Computed values

[r2SCAN] Ca segregated at the Σ5 (310)[001] symmetric tilt grain boundary in fcc Cu, solute swapped for a Cu atom 1.1 Å from the plane of the boundary, one per 0.81 nm² of boundary area (remark: this method missed its lab check): segregation energy from a substitutional site in bulk Cu (negative if bound) = -0.82 eV